Calculated properties

[r2SCAN meta-GGA] Ni2AuGa [P4/mmm]: near-Fermi-level density of states (DOS, window half-width ≈ 0.4 eV) = 0.649 states/eV per atom
[DFT (PBEsol)] TiAuIn [Cmcm] (remark: doubtful: the average over energy may be far from the value at the Fermi level itself, and can even change the other way): near-Fermi-level density of states (DOS, window half-width ≈ 0.4 eV) = 0.929 states/eV per atom
[HSE06 hybrid DFT] Y3Au2Al3 [P-62m], Pt substituting for Au, 25% Pt: near-Fermi-level density of states (DOS, window half-width ≈ 0.4 eV) = 0.530 states/eV per atom
[r2SCAN-L] Rh3Cu [R-3m]: near-Fermi-level density of states (DOS, window half-width ≈ 0.2 eV) = 1.175 states/eV per atom, Fermi-surface average of vF = 4.222 10⁵ m/s